Computed values

Compound	Symmetry	Method	Remark	Result
LaRhAg	Pmma	DFT (r2SCAN)	-	unscreened Drude plasma frequency ħω_p 3.43 eV; minimum unscreened plasma energy over polarizations 3.11 eV; lowest plasmon energy 10.58 eV; plasmonic figure of merit −ε′/ε″ at 633 nm 0.00; solar absorptance of an opaque sample 45 %; luminous transmittance T<sub>lum</sub> for a 10 nm thin film 24 %
barium actinium iridium oxide (Ba<sub>2</sub>AcIrO<sub>6</sub>)	No. 12	DFT (r2SCAN)	-	average atomic basin volume of barium from Bader analysis 24.0 Å³; average atomic basin volume of actinium from Bader analysis 20.3 Å³; average atomic basin volume of iridium from Bader analysis 11.3 Å³; average atomic basin volume of oxygen from Bader analysis 14.0 Å³
actinium neptunium oxide (Ac<sub>2</sub>NpO<sub>6</sub>)	No. 58	hybrid DFT (HSE06)	-	theoretical minimum direct energy gap 4.09 eV
intermetallic WRh<sub>2</sub>Pt<sub>4</sub>	No. 12	DFT (r2SCAN)	-	N_5d(E<sub>F</sub>) of W in states/(eV·W atom) 0.50; N_4d(E<sub>F</sub>) of Rh in states/(eV·Rh atom) 0.88; N_5d(E<sub>F</sub>) of Pt in states/(eV·Pt atom) 0.68
lanthanum iridium silicide (LaIr<sub>2</sub>Si)	No. 141	DFT (r2SCAN)	metallic, and in good metals electrons carry most of the heat	B/G 2.45; longitudinal elastic wave velocity (v<sub>l</sub>) 4.67 km s⁻¹; transverse sound velocity 2.40 km s⁻¹; mean sound speed 2.69 km s⁻¹; characteristic Debye temperature Θ 300 K; minimal lattice thermal conductivity (k<sub>min</sub>) 0.74 W/m·K
MgZnPbAs2	P3m1	DFT (r2SCAN)	-	valence-band hole effective mass within the ab plane 0.22 m_0; hole effective mass along c 0.15 m_0
intermetallic TaMoPt<sub>6</sub>	No. 25	DFT (r2SCAN)	-	unscreened Drude plasma frequency ħω_p 3.34 eV; minimum unscreened plasma energy over polarizations 1.96 eV; solar absorptance of an opaque sample 39 %; luminous transmittance T<sub>lum</sub> for a 10 nm thin film 13 %; width of the hyperbolic frequency range 0.00 eV; mean imaginary part of the interband dielectric function from 800 to 2500 nm 42
BaTiSiO5	C2/c	DFT (r2SCAN)	-	electric field gradient V<sub>zz</sub> at Ba 16.1 ×10²¹ V/m²; Ba quadrupolar asymmetry parameter η<sub>Q</sub> 0.51; absolute value of the nuclear quadrupole coupling constant of barium 92.2 MHz; Ba NQR frequency ν<sub>NQR</sub> (highest line) 48.1 MHz; electric field gradient V<sub>zz</sub> at Ti -11.1 ×10²¹ V/m²; Ti quadrupolar asymmetry parameter η<sub>Q</sub> 0.62